Calculated properties

Within r²SCAN, Al (Fm-3m) (under a constant hydrostatic tension of 2 GPa, in tension along [111], other stresses relaxed, stress and strain counted from the hydrostatic state) (remark: past the first instability in r2SCAN) is found to have a minimum Al–Al distance at maximum stress among atoms that are neighbors in the unstrained crystal of 2.75 Å and a maximum Al-Al distance at maximum stress among pairs that are neighbors at zero strain of 3.26 Å.